Calculated properties

formula  space group  system  method  remark  result
Nb-Hg compound Nb<sub>3</sub>Hg<sub>2</sub>  I4/mmm  -  HSE06  -  calculated band gap 0.00 eV
Hg<sub>2</sub>Zn<sub>5</sub>Te<sub>7</sub> (mercury zinc telluride)  I-4m2  neutral zinc monovacancy (V<sub>Zn</sub>) (site 1 of 3), 28-atom supercell, referenced to the pure elements  HSE06  doubtful: it includes the strain energy of another functional's geometry  defect formation energy 3.08 eV
TaIr4Al5  P4/mmm  Hf substituting for Ta, 1 in 4  MS-B86bl  -  density of states within about 0.4 eV of the Fermi level 0.249 states/eV per atom
mitrofanovite Pt<sub>3</sub>Te<sub>4</sub>  R-3m  substitutional rhenium on the platinum site (Re<sub>Pt</sub>) (next to 3 Pt and 3 Te), 1-in-12 replacement  HSE06  -  density of states within about 0.4 eV of the Fermi level 0.270 states/eV per atom
Bi<sub>2</sub>O<sub>2</sub>ClBr  P4mm  substitutional cadmium on the bismuth site (Cd<sub>Bi</sub>) (site 2 of 2), 1-in-8 replacement  r2SCAN+D3(BJ)  -  substitution energy 1.94 eV
Ti-Mn-Ir compound Ti<sub>5</sub>MnIr<sub>6</sub>  P2/m  (001) face, t<sub>film</sub> = 13.2 Å  HISS  not the ground state; doubtful: it includes the strain energy of another functional's geometry  surface energy 2.37 J/m²
ordered KTe<sub>0.5</sub>Se<sub>1.5</sub>  P2<sub>1</sub>/c  -  HSE06  -  calculated band gap 2.73 eV
Mn<sub>2</sub>Ag<sub>2</sub>AlS<sub>6</sub> (manganese silver aluminum sulfide)  C2/m  -  PBEsol  -  shortest distance between two atoms 2.281 Å
SeS2  P1  I substituting for S (site 1 of 4), 6.25% I  PBEsol+D3(BJ)  -  net spin moment of the cell 1 μB; largest spin moment on one atom 0.292 μB
CaZrNi<sub>2</sub>Sb<sub>2</sub> (calcium zirconium nickel antimonide)  R3m  (11-20) face, t<sub>film</sub> = 8.7 Å  LDA+U  -  electron affinity 3.79 eV
Ir<sub>3</sub>RhSi<sub>4</sub> (iridium rhodium silicide)  Pm  -  r²SCAN  -  density of states within about 0.4 eV of the Fermi level 0.355 states/eV per atom
BaRh<sub>2</sub>Sb (barium rhodium antimonide)  R-3m  (11-20) face, t<sub>film</sub> = 6.7 Å  r²SCAN  -  density of states within about 0.2 eV of the Fermi level 0.487 states/eV per atom